First-principles data

In₂SnO₅ (space group I4₁/amd) / DFT (r2SCAN) / ΔEf -1.66 eV/atom
Sc₂BiSb (space group R3̄m) / DFT (r2SCAN) / ΔEf -0.98 eV/atom
ScZnIn (space group P63mc) / DFT (r2SCAN) / ΔEf -0.48 eV/atom
dolomite-type SrSn(BO3)2 (space group R-3) / DFT (r2SCAN) / ΔEf -2.62 eV/atom
CuAu-type copper gallium disulfide / hybrid DFT (HSE06) / ΔEf -0.72 eV/atom
Mn2Fe3Al4 (space group I4/mmm), no spin / DFT (r2SCAN) / ΔEf -0.05 eV/atom
orthorhombic silicon disulfide (space group Ibam) / r²SCAN+rVV10 / ΔEf -0.75 eV/atom; vs measured: formation enthalpy = -250.6 kJ/mol (298 K)
BaNb₂O₃(AsO₄)₂ (space group R3̄c) / hybrid DFT (HSE06) / ΔEf -2.24 eV/atom
Cu₃BSe₄ (space group I4̄2m) / DFT (r2SCAN) / ΔEf -0.22 eV/atom
Li₄Mn₃V₃W₂O₁₆ (space group Cm) / r²SCAN+U / ΔEf -2.30 eV/atom
Pd₂Al₁₃ (space group P1̄) / DFT (r2SCAN) / ΔEf -0.21 eV/atom
Zr₃SnO₈ (space group P4̄3m) / hybrid DFT (HSE06) / ΔEf -3.07 eV/atom